* BeGa<sub>2</sub>P<sub>4</sub>Sn (space group I-42m): r2SCAN strain at the best match to Si(001) that keeps its symmetry 0.3 %, smallest cell that fits Si(001) within 2% 30 Å², strain at the best simple match to Si(001) that keeps its symmetry 0.3 %, strain at the best simple match to Si(001) 0.3 %
* LaO<sub>6</sub>ScSiSr (space group F-43m): r2SCAN strain at the best match to Si(001) that keeps its symmetry 0.1 %, smallest cell that fits Si(001) within 2% 30 Å², strain at the best simple match to Si(001) that keeps its symmetry 0.1 %, strain at the best simple match to Si(001) 0.1 %
* BeP<sub>2</sub>Zn<sub>2</sub> (space group P4<sub>2</sub>/nmc): r2SCAN strain at the best match to Si(001) that keeps its symmetry 0.3 %, smallest cell that fits Si(001) within 2% 59 Å², strain at the best simple match to Si(001) that keeps its symmetry 0.3 %, strain at the best simple match to Si(001) 0.3 %
* As<sub>8</sub>Be<sub>3</sub>Ge<sub>4</sub>Zn (space group P-4): r2SCAN strain at the best match to Si(001) that keeps its symmetry 0.4 %, smallest cell that fits Si(001) within 2% 30 Å², strain at the best simple match to Si(001) that keeps its symmetry 0.4 %, strain at the best simple match to Si(001) 0.4 %
* As<sub>4</sub>BeGe<sub>2</sub>Zn (space group I-4): r2SCAN strain at the best match to Si(001) that keeps its symmetry 1.6 %, smallest cell that fits Si(001) within 2% 30 Å², strain at the best simple match to Si(001) that keeps its symmetry 1.6 %, strain at the best simple match to Si(001) 1.6 %
* P<sub>4</sub>SiZn<sub>4</sub> (space group P-4m2): r2SCAN strain at the best match to Si(001) that keeps its symmetry 0.4 %, smallest cell that fits Si(001) within 2% 59 Å², strain at the best simple match to Si(001) that keeps its symmetry 0.4 %, strain at the best simple match to Si(001) 0.4 %